compound & space group & system & functional & remark & result \\
\hline
MnRh$_4$ & I4/m & - & DFT (LDA) & not the ground state & electronic density of states near the Fermi level (within about 0.2 eV) 1.245 states/eV per atom; spin polarization near the Fermi level 24.85 %; largest local magnetic moment (spin contribution) 2.806 Bohr magnetons \\
NbRu$_2$Ti & P4/mmm & - & DFT-HSE06 & - & electronic density of states near the Fermi level (within about 0.2 eV) 0.533 states/eV per atom; average Fermi velocity 4.839 10⁵ m/s; G$_H$ 108.7 GPa; polycrystalline Young's modulus (Hill) 285.5 GPa; elastic constant C$_{11}$ 389.6 GPa; elastic constant C$_{12}$ 197.0 GPa \\
AuGa$_2$La & R$\bar{3}$m & - & r2SCAN+SOC & - & electronic density of states near the Fermi level (within about 0.2 eV) 0.430 states/eV per atom; average Fermi velocity 5.932 10⁵ m/s \\
CaIrSn & P4/nmm & 3 GPa & AM05 & - & electronic density of states near the Fermi level (within about 0.2 eV) 0.469 states/eV per atom \\
PbCdSn2Sb4 & I-4 & +0.8% biaxial strain in the (001) plane & DFT-HSE06 & - & electronic density of states near the Fermi level (within about 0.2 eV) 0.169 states/eV per atom; E(ε) − E(0) 0.520 meV/atom; average in-plane stress (tensile positive) 0.272 GPa \\
CdFe$_2$Y$_3$ & P4/mmm & constrained to the Y$_3$Fe$_2$Zn lattice & DFT (LDA) & - & electronic density of states near the Fermi level (within about 0.2 eV) 1.212 states/eV per atom; spin polarization near the Fermi level -27.26 %; largest local magnetic moment (spin contribution) 0.292 Bohr magnetons \\
Cd$_2$GeSc & P4/mmm & constrained to the Mg$_2$ScGe lattice & DFT-HSE06 & - & electronic density of states near the Fermi level (within about 0.2 eV) 0.265 states/eV per atom \\
TaTi$_2$W$_3$ & Amm2 & - & DFT-HSE06 & - & electronic density of states near the Fermi level (within about 0.2 eV) 0.972 states/eV per atom; G$_H$ 64.22 GPa; polycrystalline Young's modulus (Hill) 175.6 GPa; ν$_{VRH}$ 0.367; polycrystalline longitudinal elastic wave velocity v$_l$ 4.670 km/s; polycrystalline transverse sound velocity 2.139 km/s \\
BaPSb & Cmmm & 4.5 GPa & DFT-HSE06 & doubtful & electronic density of states near the Fermi level (within about 0.2 eV) 0.288 states/eV per atom \\
CuO & P42/mmc & -1.2% uniaxial strain along [001] & DFT-r2SCAN & - & electronic density of states near the Fermi level (within about 0.2 eV) 0.532 states/eV per atom; average Fermi velocity 3.090 10⁵ m/s; isotropically averaged Drude plasma energy 3.694 eV; basal-plane Drude plasma energy ħω_p 3.099 eV; Drude plasma energy ħω_p along the c axis 4.662 eV; bulk resistivity × MFP, directional mean 12.06 10⁻¹⁶ Ω m² \\
GaPbTi$_2$Zr$_2$ & I4mm & - & DFT-HSE06 & - & electronic density of states near the Fermi level (within about 0.2 eV) 0.514 states/eV per atom; spin polarization near the Fermi level 3.11 %; largest local magnetic moment (spin contribution) 0.996 Bohr magnetons \\
FeMn$_2$Sn$_3$ & Cmmm & - & DFT-HSE06 & - & electronic density of states near the Fermi level (within about 0.2 eV) 0.287 states/eV per atom; spin polarization near the Fermi level 11.85 %; largest local magnetic moment (spin contribution) 4.087 Bohr magnetons \\
F$_6$K$_3$Zn & P$\bar{1}$ & - & SOGGA & doubtful: a missing or small moment may come from starting with too little spin, or none & electronic density of states near the Fermi level (within about 0.2 eV) 1.011 states/eV per atom \\
Ge$_2$LaMgNi$_2$ & P$\bar{3}$m1 & constrained to the MgLaNi$_2$Si$_2$ lattice & DFT-PBEsol & - & electronic density of states near the Fermi level (within about 0.2 eV) 0.631 states/eV per atom; isotropically averaged Drude plasma energy 4.417 eV; basal-plane Drude plasma energy ħω_p 4.748 eV; Drude plasma energy ħω_p along the c axis 3.668 eV; bulk resistivity × MFP, directional mean 11.72 10⁻¹⁶ Ω m²; basal-plane ρλ 10.01 10⁻¹⁶ Ω m² \\
RuW & Pm$\bar{3}$m & - & PBEsol+SOC & - & electronic density of states near the Fermi level (within about 0.2 eV) 1.719 states/eV per atom; largest local magnetic moment (spin contribution) 0.428 Bohr magnetons; maximum magnitude of the site-projected orbital moment 0.033 Bohr magnetons \\
Hf$_2$OSi & P6$_3$/mmc & - & SG4 & - & electronic density of states near the Fermi level (within about 0.2 eV) 0.272 states/eV per atom \\